When Rh₁₄Cu₆Sn₉ in C2/m is calculated with GGA-PBEsol, the enthalpy of formation is -0.4 eV atom⁻¹.
We ran r2SCAN+rVV10 on the (0001) surface plane of HgCd₂Br₄Cl₂ in R3̄m (a different cut) and found that its surface energy is 0.1 J m⁻².
When the cation-first AlGaAs₂/GaInAs₂ interface with GaInAs₂ under −1% strain is calculated with GGA-PBEsol, the magnitude of the barrier strain is 2.60 %.
When Eu₂O₂S in P3̄m1 is calculated with r²SCAN, the cell volume per atom is 18 Å3/atom.
We ran evGW0 from r2SCAN on bridgmanite (magnesium metasilicate) in Pnma and found that its E_g^dir (evGW₀) is 9.94 eV. Measurements on MgSiO3 (enstatite, Pbca) find a band gap of 8.8 eV (300 K, normal-incidence specular reflectance).
We ran VASP (PBE) on ⅔ H + ⅓ OH on diamond (111) at +2% strain and found that its surface grafting energy is 0.335 eV per site, its ionization potential is 3.99 eV and its electron affinity χ_s is -0.0195 eV.
When Y₅Pd₂Pb in I4/mcm is calculated with r²SCAN, the mass density is 6.85 g cm⁻³, the formation energy with respect to competing phases is 19 meV/atom, the cohesive energy per atom is 4.65 eV atom⁻¹ and the D(E_F) is 0.93 per eV per atom.
When Se on Br's site in MgInBr3 in Pnma is calculated with the study of a defect (r2SCAN+rVV10, against HSE06's band edges, with one trapped carrier's self-interaction removed), the defect formation energy at mid-gap under the most favorable growth conditions is 0.85 eV, the acceptor-related emission peak energy is 0.45 eV and the classical barrier for nonradiative carrier capture is 0.06 eV.
When the (110) surface plane of Tm₃Cu₄Ge₄ in Immm is calculated with r²SCAN (remark: on (110), with the saddle 0.25 eV below the gas), the r²SCAN barrier height E_b for dissociative chemisorption of gaseous NH₃ is 0.00 eV.
We ran r²SCAN on Na₂ThH₆ in P6̄2m and found that its mass density is 4.36 g cm⁻³, its formation energy with respect to competing phases is 15 meV/atom and its cohesive energy per atom is 2.87 eV atom⁻¹.
We ran r2SCAN+rVV10 on lead chloride iodide in P3̄m1 and found that its mass density is 5.67 g cm⁻³, its formation energy with respect to competing phases is 57 meV/atom and its cohesive energy per atom is 3.00 eV atom⁻¹.
When SiGe alloy (Ge fraction: 14%, dopant: Ga, doping level: 10^20.7/cm³, growth temperature: 800 °C) is calculated with VASP (PBEsol with hybrid band edges), the log₁₀ of the free-hole density n_h in cm⁻³ is 20.57, the acceptor ionization energy is 0.0382 eV and the supersaturation expressed as a chemical potential difference is 0.541 eV.
We ran r2SCAN+rVV10 on the (001) surface plane of Hf₂Au in I4/mmm (a different cut) and found that its surface energy is 2.0 J m⁻².
When NaMoO2(PO4) in Fddd is calculated with DD-r2SCANH with spin-orbit coupling, the E_g^dir − E_g (DD-r2SCANH) is 0.00 eV.
When CaRh2Sb in Fm-3m is calculated with r²SCAN, the enthalpy of formation is -0.5 eV atom⁻¹.
When Ni₇B₂ in C2/c is calculated with r²SCAN, the cell volume per atom is 9 Å3/atom.
We ran r²SCAN on Th₂Ru₂Pb in P4/mbm and found that its cell volume per atom is 23 Å3/atom.
We ran GGA-PBE on the (101̄1) surface plane of LaNiAs in P6̄m2 (non-spin-polarized) and found that its surface energy is 0.9 J m⁻².
When Cs2PdBr4 in I4/mmm is calculated with r2SCAN+rVV10, the cell volume per atom is 41 Å3/atom.
When thorium oxysulfide in P4/nmm is calculated with r2SCAN+rVV10, the mass density is 8.76 g cm⁻³, the formation energy with respect to competing phases is -120 meV/atom and the cohesive energy per atom is 7.50 eV atom⁻¹. When ThOS (P4/nmm) is measured, the density is 8.78 g/cm³ (tetragonal).
We ran our DFT code (PBEsol) on HfO2: monoclinic HfO2 with 1 Mg and 1 O added, in charge state +2, structure 15276b and found that its E − E_start is 1.51 eV.
We ran r2SCAN+rVV10 on Ba₂CdCl₂F₄ in I4/mmm and found that its magnetic moment is 0.0 μB per atom.
We ran r²SCAN on Ni7Cd2B7 in Imma and found that its enthalpy of formation is -0.2 eV atom⁻¹.
We ran GGA-PBE on BaCuSi in P63/mmc and found that its enthalpy of formation is -0.3 eV atom⁻¹.
When ordered Ga₁.₁₂₅Al₀.₈₇₅O₃ in P1 is calculated with r²SCAN, the mass density is 5.15 g cm⁻³, the formation energy with respect to competing phases is 28 meV/atom and the cohesive energy per atom is 5.56 eV atom⁻¹.
We ran r²SCAN on the (101̄0) surface plane of SiB₃CP₃ in P3m1 (remark: may be polar) and found that its surface energy is 2.2 J m⁻².
We ran r²SCAN on LiPbF₃ in Amm2 and found that its enthalpy of formation is -2.8 eV atom⁻¹.
When BaLa₂Cu₆ in P6/mmm is calculated with r²SCAN, the cell volume per atom is 22 Å3/atom.
We ran HSE06 defect energies in mass action on aluminum-doped 4H-SiC with a doping concentration of 10^20.7 cm⁻³, grown at 2200 °C and anion share 1 and found that its log₁₀ of the free-hole density n_h in cm⁻³ is 20.36, its log10 of the compensating charge density in cm⁻³ is 19.27 and its supersaturation expressed as a chemical potential difference is 0.460 eV.
When ThClF3 in Pnma is calculated with r2SCAN+rVV10, the magnetic moment is 0.0 μB per atom.
When ErNiBC in P4/nmm is calculated with r²SCAN (remark: 4f moments left out), the magnetic moment is 0.0 μB per atom.
We ran VASP (PBE, k-mesh) on the neutral OV center in 3C-SiC with a back Ge atom and found that its E_ZPL is 1.045 eV, its τ_rad is 72.9 ns and its z component of the Stark dipole is -1.17 D.